According to PBEsol, a (001) film of CoNi2 (about 12 Å thick ({111} on the underlying cubic axes)) has an a of 4.237 Å, a b-axis length of 4.247 Å, an average nearest-neighbor distance of 2.415 Å and a thickness between the outermost atoms of 9.950 Å.
According to r2SCAN+rVV10, the (11-20) surface of LiRaFeF6 [P312] (10.6 Å film) (remark: doubtful: it includes the strain energy of another functional's geometry) has a surface formation energy of 0.60 J/m2.